Relaxed structures from a DFT study of interstitial C near the interface of Al2O3 on 4H-SiC(0001)

They can include metastable forms and reference structures, such as a clean host or a free molecule. Learned potentials proposed many of the starting structures, and made any amorphous part.

A periodic cell (Al50C76H4O81Si75, charge -1, net moment 1 μB), relaxed in r2SCAN:
286
Lattice="11.0974 0 0 -0.4268 11.0892 0 0.2194 0.2714 24.2736" pbc="T T T"
C 8.163 0.743 0.129
C 4.286 4.391 0.145
C 10.311 3.029 0.211
C 7.324 3.688 0.239
C 6.462 6.62 0.245
C 0.406 8.171 0.204
C 5.561 9.575 0.169
C 0.043 0.035 0.275
C 5.171 1.468 0.312
C 2.218 2.305 0.319
C 3.396 7.406 0.259
C 8.641 8.87 0.278
C 2.562 10.437 0.272
C 1.259 5.197 0.392
C 9.437 5.935 0.429
Si 6.468 0.211 0.798
Si 0.458 1.795 0.84
Si 8.598 2.465 0.8
Si 5.609 3.223 0.833
Si 4.726 6.13 0.765
Si 6.863 8.355 0.797
Si 3.889 9.133 0.849
Si 7.711 5.405 0.9
Si 1.668 6.972 0.879
Si 0.854 9.849 0.883
Si 8.983 10.636 0.858
Si 3.481 1.034 0.956
Si 2.634 4.016 0.955
Si 9.888 7.656 0.983
Si 10.678 4.693 1.051
C 6.454 0.25 2.722
C 8.591 2.474 2.734
C 5.59 3.226 2.746
C 4.72 6.174 2.71
C 6.885 8.399 2.72
C 3.865 9.151 2.744
C 3.457 1.019 2.808
C 0.483 1.758 2.751
C 2.606 3.984 2.819
C 7.716 5.429 2.793
C 1.722 6.924 2.785
C 9.861 7.664 2.844
C 0.898 9.883 2.776
C 9.009 10.626 2.758
C 10.696 4.695 2.884
Si 5.164 7.903 3.347
Si 1.744 0.518 3.403
Si 9.862 1.26 3.387
Si 6.878 1.984 3.359
Si 3.898 2.75 3.418
Si 0.9 3.469 3.44
Si 8.979 4.191 3.433
Si 6.003 4.954 3.386
Si 3.028 5.715 3.405
Si 8.141 7.163 3.405
Si 2.169 8.648 3.404
Si 10.284 9.398 3.415
Si 7.301 10.12 3.375
Si 4.324 10.862 3.388
Si 0.037 6.434 3.461
C 1.748 0.521 5.298
C 9.864 1.266 5.292
C 6.871 1.994 5.272
C 3.89 2.743 5.307
C 0.902 3.473 5.324
C 8.994 4.209 5.321
C 6.008 4.961 5.288
C 3.03 5.705 5.304
C 0.042 6.435 5.338
C 8.144 7.175 5.301
C 5.162 7.914 5.265
C 2.176 8.652 5.301
C 10.288 9.402 5.305
C 7.299 10.128 5.278
C 4.312 10.868 5.285
Si 6.446 0.269 5.905
Si 3.459 1.014 5.915
Si 0.472 1.75 5.932
Si 8.57 2.487 5.924
Si 5.602 3.236 5.914
Si 2.61 3.977 5.931
Si 10.709 4.705 5.942
Si 7.716 5.452 5.924
Si 4.738 6.196 5.919
Si 1.752 6.929 5.94
Si 9.854 7.676 5.928
Si 6.865 8.408 5.914
Si 3.886 9.144 5.916
Si 0.899 9.885 5.926
Si 9.003 10.63 5.915
C 6.438 0.272 7.794
C 3.46 1.021 7.803
C 0.476 1.753 7.818
C 8.568 2.493 7.814
C 5.606 3.245 7.804
C 2.611 3.978 7.82
C 10.713 4.71 7.826
C 7.73 5.463 7.807
C 4.742 6.201 7.812
C 1.754 6.926 7.827
C 9.859 7.683 7.806
C 6.864 8.412 7.805
C 3.883 9.152 7.814
C 0.904 9.882 7.813
C 9.001 10.635 7.801
Si 8.134 0.765 8.435
Si 5.171 1.518 8.423
Si 2.189 2.253 8.447
Si 10.279 2.979 8.44
Si 4.322 4.474 8.439
Si 9.435 5.964 8.445
Si 8.571 8.909 8.439
Si 10.718 11.11 8.434
Si 7.308 3.754 8.455
Si 1.326 5.201 8.46
Si 6.453 6.686 8.455
Si 3.46 7.428 8.455
Si 0.469 8.156 8.451
Si 5.59 9.639 8.456
Si 2.606 10.392 8.45
C 8.114 0.764 10.329
C 5.173 1.536 10.295
C 10.268 2.971 10.325
C 4.324 4.472 10.336
C 9.455 5.986 10.316
C 6.462 6.686 10.342
C 0.48 8.149 10.346
C 8.569 8.921 10.317
C 10.722 11.101 10.317
C 2.195 2.265 10.361
C 7.32 3.78 10.371
C 1.326 5.191 10.367
C 3.452 7.427 10.355
C 5.58 9.637 10.361
C 2.607 10.41 10.356
Si 0.471 1.744 10.908
Si 8.549 2.484 10.901
Si 5.619 3.252 10.923
Si 10.687 4.715 10.949
Si 4.76 6.203 10.95
Si 8.991 10.641 10.909
Si 6.401 0.278 10.976
Si 3.487 1.053 10.967
Si 2.621 3.99 10.957
Si 7.785 5.527 11.037
Si 1.747 6.907 10.974
Si 9.855 7.709 10.966
Si 6.869 8.407 10.997
Si 3.874 9.151 10.96
Si 0.903 9.87 10.951
H 0.499 1.696 12.383
H 4.729 6.176 12.441
O 10.588 4.679 12.534
O 9.065 10.733 12.542
O 6.176 0.328 12.602
O 3.636 1.153 12.642
O 8.429 2.414 12.558
O 5.61 3.198 12.594
O 2.773 4.018 12.639
O 1.826 6.871 12.638
O 9.751 7.894 12.619
O 6.904 8.277 12.595
O 3.753 9.246 12.612
O 0.886 9.685 12.595
O 8.009 5.701 12.664
Al 4.256 10.823 13.482
Al 4.018 2.924 13.573
Al 8.11 7.429 13.563
Al 9.553 1.07 13.741
Al 9.375 4.147 13.692
Al 2.013 8.504 13.684
Al 10.156 9.449 13.701
Al 6.912 2.383 13.765
Al 2.544 5.445 13.947
O 10.325 2.642 14.133
O 10.463 11.142 14.406
O 7.957 1.047 14.603
O 5.151 1.98 14.64
O 7.748 3.793 14.577
O 8.692 8.907 14.608
O 2.722 10.156 14.591
O 3.934 4.426 14.738
O 2.871 7.116 14.73
O 0.486 8.826 14.792
O 2.005 1.696 14.874
Al 1.078 11.061 14.867
O 1.263 4.582 14.979
Al 0.695 2.837 15.073
O 9.775 5.246 15.091
O 5.178 10.47 15.115
O 7.616 6.817 15.223
Al 7.918 5.141 15.744
Al 6.691 11.21 15.793
Al 0.15 5.528 16.024
Al 3.843 9.649 16.05
Al 8.153 8.388 16.224
Al 4.767 1.458 16.269
Al 4.44 4.453 16.436
Al 2.84 7.214 16.495
O 0.99 6.945 16.613
Al 0.38 8.664 16.641
O 0.568 10.716 16.631
O 10.938 2.472 16.653
O 6.236 4.417 16.745
O 4.536 8.053 16.767
O 6.423 1.432 16.899
O 2.325 8.951 16.893
O 7.397 10.047 16.89
O 3.484 11.178 16.96
O 4.058 2.836 17.147
O 9.709 8.504 17.119
O 8.839 5.057 17.338
O 3.246 5.588 17.284
Al 0.212 1.006 17.558
O 0.358 4.779 17.695
O 7.28 7.484 17.669
Al 6.84 3.007 17.751
Al 10.032 3.634 17.801
Al 1.961 10.599 17.785
O 8.52 2.683 18.131
Al 5.621 7.845 18.168
O 1.847 1.223 18.299
Al 8.387 6.34 18.442
O 10.057 0.273 18.544
Al 1.91 5.216 18.493
Al 3.316 2.167 18.615
O 0.519 8.944 18.62
Al 7.165 10.357 18.678
O 5.562 9.557 18.822
Al 9.864 8.845 18.941
O 2.404 3.6 19.235
O 10.612 2.74 19.31
O 4.601 1.131 19.428
Al 9.148 1.542 19.432
O 6.078 3.41 19.375
O 5.341 6.582 19.401
O 9.689 7.072 19.389
O 2.524 10.207 19.367
O 7.389 0.834 19.578
O 8.22 9.297 19.594
Al 4.23 10.34 19.684
O 7.841 5.468 19.843
O 1.813 6.493 19.788
Al 1.817 8.506 19.772
Al 1.021 2.931 20.145
Al 6.095 5.068 20.144
O 3.557 8.397 20.312
Al 5.945 1.937 20.419
Al 9.278 6.229 20.947
Al 4.28 6.908 20.902
O 1.49 1.417 21.048
O 10.203 9.683 21.008
O 4.336 5.071 21.063
O 9.617 1.177 21.227
O 0.736 4.302 21.197
Al 8.496 9.175 21.413
Al 11.143 0.28 21.46
O 1.387 9.029 21.46
O 4.523 10.424 21.451
O 4.502 2.392 21.629
Al 1.36 6.064 21.569
O 10.869 6.922 21.747
O 8.186 7.411 21.71
O 7.226 2.308 21.805
O 5.602 7.841 21.883
O 9.289 4.641 21.993
O 6.58 5.105 21.966
Al 3.007 9.453 21.991
O 7.242 10.34 21.951
Al 3 1.455 22.101
O 2.976 6.79 22.279
Al 8.248 0.914 22.384
Al 7.722 3.905 22.544
Al 4.18 4.016 22.496
Al -0.055 8.616 22.497
Al 5.72 9.57 22.464
Al 6.8 6.77 22.584
Al 10.865 4.167 22.719
O 2.695 10.991 23.028
O 2.641 2.852 23.125
C 3.294 7.925 23.126
O 9.307 9.122 23.14
O -0.062 11.28 23.122
O 1.14 5.262 23.259
H 5.369 1.724 23.492
H 9.716 6.262 23.616

A periodic cell (Al50C76H4O81Si75, charge -1, net moment 1 μB), relaxed in r2SCAN:
286
Lattice="11.0974 0 0 -0.4268 11.0892 0 0.2194 0.2714 24.2736" pbc="T T T"
C 8.162 0.778 0.12
C 4.27 4.425 0.145
C 0.41 8.188 0.204
C 5.617 9.636 0.19
C 2.55 10.514 0.249
C 0.038 0.071 0.297
C 5.164 1.505 0.314
C 2.17 2.341 0.343
C 10.287 3.03 0.264
C 7.316 3.716 0.26
C 6.476 6.656 0.272
C 3.386 7.308 0.268
C 8.656 8.902 0.278
C 1.211 5.188 0.386
C 9.426 5.958 0.45
Si 6.486 0.272 0.804
Si 8.582 2.486 0.822
Si 5.594 3.257 0.826
Si 4.784 6.11 0.812
Si 6.884 8.389 0.815
Si 3.938 9.323 0.822
Si 0.436 1.817 0.903
Si 2.617 4.042 0.95
Si 7.712 5.426 0.924
Si 1.603 6.948 0.872
Si 0.851 9.878 0.876
Si 8.978 10.668 0.858
Si 3.465 1.101 0.95
Si 9.883 7.677 0.988
Si 10.649 4.699 1.071
C 6.447 0.28 2.728
C 4.723 6.189 2.73
C 6.886 8.424 2.731
C 3.851 9.162 2.708
C 3.443 1.047 2.805
C 0.467 1.781 2.794
C 8.575 2.492 2.755
C 5.579 3.251 2.752
C 2.591 4.009 2.822
C 7.711 5.449 2.814
C 1.718 6.939 2.773
C 9.857 7.686 2.849
C 0.889 9.907 2.771
C 9.001 10.652 2.763
C 10.681 4.712 2.905
Si 5.166 7.921 3.344
Si 1.734 0.54 3.413
Si 9.847 1.282 3.409
Si 6.864 2.011 3.374
Si 3.888 2.778 3.422
Si 6.003 4.966 3.407
Si 3.022 5.73 3.41
Si 8.138 7.182 3.418
Si 2.152 8.666 3.39
Si 10.274 9.421 3.417
Si 7.295 10.147 3.383
Si 4.315 10.894 3.38
Si 0.89 3.493 3.458
Si 8.968 4.208 3.453
Si 0.027 6.45 3.466
C 1.742 0.536 5.303
C 9.852 1.283 5.308
C 6.859 2.012 5.285
C 3.881 2.76 5.312
C 0.896 3.492 5.337
C 8.985 4.225 5.337
C 6.002 4.976 5.302
C 3.024 5.722 5.306
C 0.037 6.453 5.342
C 8.139 7.192 5.31
C 5.154 7.933 5.26
C 2.171 8.667 5.289
C 10.281 9.421 5.307
C 7.293 10.146 5.284
C 4.303 10.881 5.276
Si 6.439 0.285 5.91
Si 3.451 1.03 5.917
Si 0.464 1.766 5.939
Si 8.56 2.502 5.938
Si 5.592 3.251 5.926
Si 2.603 3.993 5.94
Si 7.71 5.468 5.937
Si 4.731 6.213 5.923
Si 1.747 6.945 5.942
Si 9.848 7.693 5.933
Si 6.859 8.426 5.918
Si 3.879 9.159 5.914
Si 0.893 9.9 5.926
Si 8.996 10.647 5.925
Si 10.702 4.722 5.951
C 6.431 0.284 7.797
C 3.455 1.032 7.803
C 0.471 1.764 7.822
C 8.559 2.506 7.825
C 5.598 3.258 7.813
C 2.606 3.992 7.825
C 10.707 4.723 7.832
C 7.722 5.476 7.817
C 4.736 6.215 7.815
C 1.749 6.939 7.826
C 9.852 7.695 7.808
C 6.857 8.425 7.808
C 3.877 9.164 7.81
C 0.899 9.892 7.811
C 8.995 10.647 7.807
Si 8.128 0.776 8.443
Si 5.165 1.529 8.428
Si 2.183 2.265 8.45
Si 10.273 2.99 8.445
Si 4.317 4.486 8.447
Si 8.565 8.921 8.444
Si 2.601 10.402 8.449
Si 10.713 11.121 8.437
Si 7.3 3.766 8.466
Si 1.32 5.213 8.464
Si 9.429 5.975 8.451
Si 6.447 6.7 8.462
Si 3.454 7.44 8.456
Si 0.464 8.166 8.451
Si 5.584 9.651 8.46
C 8.11 0.772 10.336
C 5.168 1.543 10.298
C 10.263 2.978 10.325
C 4.319 4.481 10.342
C 9.448 5.992 10.318
C 6.455 6.697 10.346
C 0.476 8.154 10.341
C 8.564 8.929 10.32
C 10.72 11.108 10.318
C 2.192 2.271 10.359
C 7.311 3.788 10.381
C 1.321 5.197 10.369
C 3.447 7.436 10.354
C 5.576 9.646 10.365
C 2.603 10.414 10.352
Si 0.468 1.752 10.908
Si 8.546 2.494 10.907
Si 5.609 3.257 10.938
Si 0.9 9.873 10.948
Si 8.99 10.648 10.916
Si 6.396 0.287 10.981
Si 3.481 1.054 10.962
Si 2.616 3.995 10.959
Si 10.681 4.72 10.951
Si 7.777 5.535 11.041
Si 4.754 6.213 10.954
Si 1.743 6.913 10.972
Si 9.852 7.714 10.963
Si 6.866 8.416 11.004
Si 3.869 9.158 10.963
H 0.499 1.705 12.382
H 4.721 6.189 12.445
O 10.573 4.668 12.534
O 9.077 10.737 12.547
O 6.178 0.34 12.608
O 3.625 1.139 12.633
O 8.432 2.43 12.563
O 5.59 3.183 12.607
O 2.764 4.011 12.638
O 1.83 6.872 12.632
O 9.756 7.891 12.611
O 6.91 8.289 12.601
O 3.751 9.251 12.614
O 0.888 9.679 12.589
O 7.996 5.71 12.664
Al 4.258 10.83 13.493
Al 3.977 2.883 13.592
Al 8.119 7.432 13.563
Al 9.362 4.118 13.687
Al 2.022 8.492 13.679
Al 10.193 9.437 13.693
Al 9.571 1.051 13.76
Al 6.902 2.365 13.761
Al 2.559 5.433 13.943
O 10.332 2.628 14.143
O 10.512 11.136 14.397
O 7.962 1.034 14.6
O 5.125 1.928 14.637
O 7.737 3.779 14.575
O 8.722 8.909 14.602
O 2.726 10.166 14.593
O 3.932 4.399 14.738
O 2.89 7.097 14.721
O 2.063 1.734 14.832
O 0.492 8.759 14.765
Al 1.126 11.101 14.873
O 1.264 4.582 14.956
Al 0.717 2.836 15.06
O 9.766 5.227 15.075
O 5.179 10.447 15.118
O 7.636 6.817 15.22
Al 7.908 5.132 15.743
Al 6.689 11.195 15.786
Al 0.142 5.523 15.99
Al 3.847 9.634 16.063
Al 8.192 8.398 16.219
Al 4.745 1.417 16.276
Al 4.447 4.422 16.433
Al 2.867 7.186 16.486
O 11.01 2.411 16.641
O 0.998 6.915 16.622
Al 0.409 8.644 16.595
O 0.625 10.703 16.608
O 6.239 4.375 16.73
O 4.554 8.04 16.77
O 6.403 1.397 16.888
O 2.33 8.905 16.853
O 7.421 10.041 16.873
O 3.484 11.138 17.01
O 4.03 2.807 17.134
O 9.759 8.532 17.118
O 8.843 5.046 17.331
O 3.251 5.56 17.27
Al 0.258 0.955 17.567
O 0.334 4.74 17.634
Al 6.874 2.954 17.726
Al 10.037 3.586 17.745
O 7.333 7.501 17.653
Al 1.949 10.465 17.87
O 8.563 2.592 18.007
Al 5.668 7.856 18.156
O 1.866 1.113 18.38
Al 1.867 5.206 18.429
Al 8.501 6.398 18.408
Al 3.272 2.165 18.597
O 0.6 9.059 18.643
O 9.696 11.264 18.555
Al 7.184 10.337 18.66
O 5.574 9.563 18.818
Al 9.91 8.977 18.944
O 2.341 3.584 19.195
O 10.602 2.679 19.256
O 6.222 3.417 19.349
O 4.603 1.233 19.448
Al 9.148 1.48 19.383
O 5.422 6.642 19.404
O 9.757 7.165 19.384
O 2.733 10.014 19.361
O 7.443 0.794 19.528
O 8.227 9.296 19.591
Al 4.355 10.527 19.643
O 1.688 6.463 19.701
O 7.978 5.504 19.811
Al 1.817 8.41 19.841
Al 0.985 2.884 20.123
Al 6.254 5.107 20.088
Al 5.799 2.144 20.529
O 3.409 8.147 20.644
O 4.641 4.898 20.848
Al 9.312 6.263 20.933
Al 4.297 6.698 20.936
O 1.461 1.395 21.035
O 10.205 9.704 21.004
O 9.59 1.177 21.218
O 0.686 4.204 21.219
Al 8.498 9.204 21.397
O 4.539 10.378 21.412
Al 11.122 0.29 21.489
Al 1.336 5.912 21.514
O 1.371 9.084 21.523
O 4.344 2.473 21.667
O 10.905 6.916 21.714
O 8.228 7.454 21.722
O 7.155 2.333 21.828
O 5.577 7.795 21.946
Al 3.035 9.429 21.949
O 9.3 4.634 22.014
O 6.713 5.195 21.951
O 7.226 10.331 21.964
O 3.001 5.93 22.091
Al 2.895 1.522 22.165
Al 8.202 0.927 22.354
Al 3.929 4.315 22.394
Al -0.054 8.577 22.491
Al 5.701 9.54 22.478
Al 7.721 3.934 22.566
Al 6.852 6.806 22.604
Al 10.832 4.094 22.75
O 2.72 11.03 23.027
O 0.387 0.375 23.147
O 9.34 9.181 23.144
O 2.446 2.916 23.154
O 0.945 5.307 23.306
H 5.341 1.79 23.494
C 3.617 8.418 23.513
H 9.707 6.251 23.636

A periodic cell (Al50C76H4O81Si75), relaxed in r2SCAN:
286
Lattice="11.0974 0 0 -0.4268 11.0892 0 0.2194 0.2714 24.2736" pbc="T T T"
C 8.156 0.767 0.118
C 10.288 3.04 0.218
C 7.291 3.72 0.213
C 4.256 4.415 0.164
C 6.448 6.629 0.229
C 0.416 8.183 0.22
C 8.653 8.883 0.249
C 5.565 9.605 0.163
C 0.039 0.055 0.281
C 5.157 1.494 0.311
C 3.415 7.477 0.306
C 2.571 10.46 0.261
C 2.197 2.313 0.355
C 1.251 5.18 0.388
C 9.431 5.952 0.429
Si 6.467 0.243 0.797
Si 8.579 2.489 0.792
Si 5.588 3.245 0.84
Si 4.72 6.138 0.787
Si 6.869 8.373 0.782
Si 8.98 10.653 0.847
Si 0.437 1.812 0.862
Si 7.705 5.423 0.902
Si 1.648 6.956 0.889
Si 3.907 9.198 0.878
Si 0.856 9.872 0.881
Si 3.471 1.052 0.97
Si 2.614 4.021 0.995
Si 9.887 7.673 0.985
Si 10.664 4.699 1.054
C 6.45 0.27 2.718
C 8.577 2.494 2.725
C 5.583 3.244 2.748
C 4.717 6.194 2.712
C 6.886 8.414 2.706
C 9.005 10.641 2.748
C 3.454 1.034 2.817
C 0.474 1.776 2.764
C 2.6 3.996 2.843
C 7.711 5.446 2.789
C 1.726 6.937 2.78
C 9.86 7.681 2.84
C 3.87 9.178 2.757
C 0.9 9.902 2.772
C 10.691 4.711 2.885
Si 1.739 0.535 3.412
Si 9.851 1.278 3.387
Si 6.872 2.002 3.364
Si 3.895 2.763 3.433
Si 8.973 4.207 3.436
Si 6.001 4.968 3.393
Si 3.027 5.728 3.419
Si 8.139 7.179 3.405
Si 5.167 7.923 3.353
Si 2.168 8.667 3.406
Si 10.282 9.416 3.413
Si 7.299 10.137 3.372
Si 4.324 10.885 3.404
Si 0.891 3.484 3.455
Si 0.033 6.449 3.463
C 1.746 0.535 5.302
C 9.857 1.28 5.29
C 6.867 2.007 5.274
C 3.888 2.755 5.316
C 0.897 3.487 5.332
C 8.99 4.223 5.321
C 6.005 4.974 5.29
C 3.03 5.719 5.309
C 0.042 6.45 5.337
C 8.142 7.189 5.298
C 5.162 7.927 5.265
C 2.175 8.665 5.3
C 10.286 9.418 5.302
C 7.296 10.14 5.275
C 4.312 10.884 5.293
Si 6.446 0.283 5.912
Si 3.456 1.027 5.925
Si 0.467 1.762 5.936
Si 8.566 2.5 5.928
Si 5.599 3.248 5.922
Si 2.607 3.989 5.939
Si 10.705 4.719 5.946
Si 7.714 5.466 5.928
Si 4.737 6.21 5.925
Si 1.751 6.944 5.945
Si 9.852 7.69 5.929
Si 6.864 8.421 5.918
Si 3.885 9.158 5.92
Si 0.897 9.898 5.929
Si 8.999 10.644 5.917
C 6.438 0.282 7.799
C 3.458 1.03 7.808
C 0.473 1.762 7.82
C 8.565 2.504 7.816
C 5.604 3.256 7.809
C 2.61 3.988 7.824
C 10.71 4.721 7.828
C 7.727 5.474 7.809
C 4.741 6.211 7.816
C 1.753 6.937 7.828
C 9.857 7.694 7.806
C 6.863 8.423 7.807
C 3.882 9.161 7.816
C 0.902 9.891 7.814
C 8.999 10.646 7.802
Si 8.133 0.776 8.441
Si 5.17 1.527 8.428
Si 2.186 2.262 8.45
Si 10.277 2.989 8.441
Si 4.321 4.483 8.444
Si 9.433 5.974 8.447
Si 8.57 8.92 8.441
Si 10.716 11.119 8.436
Si 7.306 3.765 8.459
Si 1.324 5.211 8.462
Si 6.452 6.697 8.461
Si 3.459 7.437 8.458
Si 0.467 8.165 8.452
Si 5.589 9.649 8.461
Si 2.604 10.4 8.453
C 8.114 0.773 10.337
C 5.172 1.542 10.3
C 10.267 2.978 10.323
C 4.323 4.479 10.34
C 9.453 5.992 10.318
C 6.461 6.694 10.349
C 0.479 8.154 10.347
C 8.568 8.929 10.32
C 10.722 11.108 10.319
C 2.194 2.271 10.362
C 7.317 3.788 10.375
C 1.326 5.197 10.366
C 3.451 7.433 10.357
C 5.579 9.644 10.367
C 2.605 10.414 10.359
Si 0.47 1.752 10.907
Si 8.549 2.495 10.903
Si 5.617 3.258 10.929
Si 10.688 4.72 10.946
Si 8.992 10.648 10.913
Si 6.4 0.284 10.982
Si 3.485 1.057 10.964
Si 2.62 3.994 10.956
Si 7.784 5.533 11.041
Si 4.758 6.21 10.954
Si 1.747 6.911 10.972
Si 9.854 7.715 10.964
Si 6.869 8.415 11.003
Si 3.871 9.155 10.963
Si 0.902 9.874 10.952
H 0.497 1.704 12.382
H 4.724 6.183 12.445
O 10.592 4.673 12.53
O 9.075 10.738 12.547
O 6.177 0.332 12.611
O 3.63 1.148 12.642
O 8.433 2.442 12.564
O 5.606 3.193 12.602
O 2.771 4.014 12.638
O 1.832 6.868 12.637
O 9.752 7.897 12.617
O 6.912 8.284 12.603
O 3.745 9.247 12.618
O 0.884 9.682 12.598
O 8.012 5.698 12.672
Al 4.25 10.825 13.48
Al 4.006 2.906 13.575
Al 8.124 7.437 13.561
Al 9.571 1.065 13.746
Al 9.362 4.135 13.667
Al 2.014 8.493 13.678
Al 10.182 9.448 13.689
Al 6.91 2.382 13.762
Al 2.553 5.44 13.933
O 10.329 2.641 14.138
O 10.496 11.143 14.401
O 7.966 1.043 14.601
O 5.143 1.958 14.643
O 7.746 3.787 14.597
O 8.714 8.922 14.614
O 2.721 10.161 14.604
O 3.937 4.415 14.734
O 2.878 7.103 14.732
O 0.482 8.772 14.78
O 2.046 1.717 14.87
Al 1.109 11.088 14.868
O 1.269 4.58 14.97
Al 0.71 2.835 15.057
O 9.773 5.256 15.055
O 5.166 10.46 15.128
O 7.628 6.837 15.235
Al 7.947 5.157 15.734
Al 6.692 11.191 15.769
Al 0.144 5.52 15.994
Al 3.837 9.629 16.064
Al 8.169 8.4 16.218
Al 4.747 1.405 16.259
Al 4.443 4.428 16.424
Al 2.848 7.182 16.493
O 10.968 2.428 16.639
O 0.986 6.919 16.639
Al 0.385 8.645 16.608
O 0.598 10.702 16.61
O 6.239 4.404 16.757
O 4.551 8.014 16.795
O 6.411 1.394 16.891
O 2.334 8.906 16.875
O 7.396 10.036 16.884
O 3.49 11.134 17.027
O 4.053 2.806 17.129
O 9.72 8.477 17.156
O 8.895 5.087 17.319
O 3.256 5.564 17.29
Al 0.241 0.972 17.554
Al 6.86 2.963 17.686
O 0.349 4.745 17.661
O 7.324 7.47 17.701
Al 10.045 3.601 17.764
Al 1.928 10.482 17.86
O 8.54 2.641 18.078
Al 5.659 7.804 18.163
O 1.851 1.138 18.354
Al 8.662 6.495 18.368
Al 1.879 5.21 18.458
O 9.668 11.252 18.543
Al 3.276 2.158 18.575
O 0.591 9.092 18.61
Al 7.147 10.338 18.664
O 5.561 9.512 18.835
Al 9.91 9.088 18.985
O 2.372 3.583 19.202
O 10.629 2.651 19.251
O 4.622 1.225 19.422
Al 9.159 1.489 19.402
O 6.183 3.459 19.352
O 9.823 7.265 19.446
O 2.671 10.102 19.394
O 5.423 6.472 19.451
O 7.38 0.827 19.551
O 8.191 9.318 19.603
Al 4.325 10.51 19.6
O 1.712 6.481 19.735
O 8.157 5.51 19.764
Al 1.793 8.431 19.808
Al 6.498 5.107 19.937
Al 1.008 2.894 20.13
Al 5.94 2.034 20.438
O 3.464 8.198 20.465
Al 4.376 6.826 20.892
O 10.201 9.706 20.945
O 1.509 1.399 21.039
Al 9.413 6.305 20.95
O 9.622 1.167 21.205
O 0.675 4.243 21.185
O 3.591 5.28 21.378
Al 8.515 9.18 21.401
O 4.568 10.394 21.376
Al 11.164 0.271 21.47
Al 1.531 5.909 21.549
O 1.374 9.126 21.471
O 4.462 2.494 21.604
O 8.18 7.405 21.685
O 7.218 2.332 21.789
O 6.461 5.124 21.775
O 10.976 6.871 21.785
O 5.54 7.822 21.949
Al 3.051 9.461 21.888
O 9.238 4.692 22.024
O 7.267 10.346 21.962
Al 2.993 1.458 22.104
Al 8.26 0.935 22.376
Al 7.66 3.948 22.52
Al 0.005 8.556 22.519
Al 5.742 9.603 22.463
Al 4 4.033 22.566
Al 6.803 6.766 22.568
O 2.602 7.025 22.645
Al 10.824 4.173 22.721
O 2.769 10.992 23.007
O 0.385 0.271 23.129
O 9.352 9.117 23.109
O 2.626 2.821 23.161
C 3.256 7.966 23.211
O 1.181 5.153 23.262
H 5.352 1.755 23.491
H 9.713 6.272 23.616
